DFT results

Formula  Symmetry  Method  Remark  Result
TaMo5 intermetallic  Cmmm, No. 65  DFT-r2SCAN  -  DOS at the Fermi level 0.47 per eV per atom
rubidium thallium calcium chloride (RbTl2CaCl5)  Immm, No. 71  r2SCAN+rVV10  -  E_form -1.94 eV per atom
Eu2ZnVO2Se2  P3m1, No. 156  r2SCAN+U  -  average spin moment per V atom including induced moments 2.95 Bohr magnetons
vanadium iron arsenide (VFeAs2)  Pmn2_1, No. 31  DFT-r2SCAN  -  average Bader volume of V 10.1 Å3; average Bader volume of Fe 11.4 Å3; average Bader volume of As 19.1 Å3
Ga5Al intermetallic  I4/mcm, No. 140  DFT-r2SCAN  -  ε2^inter(3 eV) 8.1; ε2^inter(5 eV) 1.7
TiRuOsSi  F-43m  DFT-r2SCAN  -  distance between the nearest ruthenium and silicon atoms 2.59 Å; distance between the nearest titanium and osmium atoms 2.59 Å; distance between the nearest titanium and ruthenium atoms 2.59 Å
Ir2Zn intermetallic  Cm, No. 8  DFT-r2SCAN  -  average Bader volume of Ir 15.8 Å3; average Bader volume of Zn 10.3 Å3
Np(IO3)4  P4_2/n, No. 86  r2SCAN+rVV10  elastically unstable  calculated density 6.15 g/cm³
PtZn2Ga  P63/mmc  DFT-r2SCAN  -  Ga 4p electron count per atom (filled states) 2.8; occupied Ga 4p band center relative to the Fermi level -3.97 eV
CdZr2TeO8  Cmmm, No. 65  DFT-HSE06  -  calculated direct gap Eg^dir 4.01 eV; calculated Eg^SOC 3.80 eV; calculated smallest same-k valence-to-conduction gap with SOC 4.01 eV
sodium silver aluminum sulfide (NaAgAl2S4)  I-42m, No. 121  DFT-r2SCAN  -  hole effective mass in the ab plane 1.2 m₀; hole eff. mass (c direction) 8.8 m₀
scandium arsenide (ScAs)  P6_3/mmc, No. 194  DFT-r2SCAN  -  CIELAB lightness L* 69; a* 0.00; b* coordinate in CIELAB colour space -1; C* (CIELAB color) 1
calcium bismuth neptunium oxide (CaBi2NpO8)  Cmmm, No. 65  DFT-r2SCAN  -  (ρλ)_max (worst transport axis) 201 ×10⁻¹⁶ Ω m²; current spin polarisation P -35 %
Hf3NiPt2Zn3  P-62m  DFT-r2SCAN  -  DOS(EF) (with SOC) 0.53 per eV per atom; E_coh (SOC) 4.88 eV per atom
K2NaVOF5  I4mm, No. 107  r2SCAN+U  -  saturation magnetization 0.083 T
scandium cobalt silicide (ScCo3Si2)  C2/m, No. 12  DFT-r2SCAN  -  distance between the nearest cobalt and silicon atoms 2.19 Å; distance between the nearest scandium and cobalt atoms 2.77 Å; distance between the nearest scandium and silicon atoms 2.81 Å
manganese niobium telluride (MnNbTe4)  P2/m, No. 10  r2SCAN+rVV10  -  net spin moment 0.69 μ_B/atom
La2Zn4InGa3  P-4m2  DFT-r2SCAN  -  plasma energy ħω_p 4.75 eV; RMS Fermi velocity 7.89 ×10⁵ m/s; λ × ρ0 18.4 ×10⁻¹⁶ Ω m²; ħω_p,min 3.45 eV; maximum plasma energy ħω_p 5.28 eV; resistivity × MFP along the best axis 15.6 ×10⁻¹⁶ Ω m²
C9H11BrN2O3  P-1  r2SCAN+rVV10  -  Vzz(Br) 76.7 ×10²¹ V/m²; EFG asymmetry parameter η at the Br site 0.03; magnitude of the Br quadrupole coupling constant 572 MHz; highest nuclear quadrupole resonance frequency of bromine 286 MHz
calcium ruthenium iridium silicide (Ca2RuIr3Si4)  P-4m2, No. 115  DFT-r2SCAN  -  ε2^inter(3 eV) 11; ε2^inter(5 eV) 6.1
Nb5Rh4Ir  P4/mmm  DFT-r2SCAN  -  (ρλ)_max (worst transport axis) 7.91 ×10⁻¹⁶ Ω m²
CaFeP2O7  P-1, No. 2  r2SCAN+U  -  average net Bader charge per Ca atom 1.67 e; average net Bader charge per Fe atom 1.54 e; average net Bader charge per P atom 3.88 e; average net Bader charge per O atom -1.57 e
Zr6Pd16Al7 intermetallic  Fm-3m, No. 225  DFT-r2SCAN  -  unscreened Drude plasma frequency ħω_p 2.83 eV; lowest plasmon excitation energy 13.75 eV; −ε′/ε″ (633 nm) 0.19; opaque-surface solar absorptance α_sol 36 %; luminous transmittance of a 10 nm thick film 24 %; interband ε2 averaged over 800–2500 nm 60
Li2Mg2PdCuSn2  P-4m2  DFT-r2SCAN  -  spectral width of the hyperbolic regime 0.00 eV; interband ε2 averaged over 800–2500 nm 13